At the GLLB-SC level, Zn4SeTe2S (space group Cm) (+0.8% uniaxial strain along [001]) shows a hole mass (harmonic mean over directions) of 0.308 m_e.
At the hybrid DFT (HSE06) level, double perovskite MgLa2GeO6 (ε_biax = -1% in the (0001) plane) shows a strain normal to the (0001) plane of 0.604 %.
At the hybrid DFT (HSE06) level, Ni2AgCu5 (space group C2/m) (+3% uniaxial strain along [001], other dimensions held) shows a density of states within about 0.2 eV of the Fermi level of 0.253 states/eV per atom, a spin polarisation near the Fermi level of -15.83 % and a largest spin moment on one atom of 0.882 μB.
According to DFT (r2SCAN), Ba2ScSnO6 (space group No. 225) has a volume of 14.4 Å³/atom.